Calculated properties

zinc-blende BP (F-43m) by AFQMC on cohesion (against r2SCAN) → AFQMC correction to E_coh -0.01 eV atom⁻¹
orthorhombic ordered MgSe₀.₈S₀.₂ (Immm, no. 71) by AFQMC on cohesion (against r2SCAN) → AFQMC correction to E_coh 0.03 eV atom⁻¹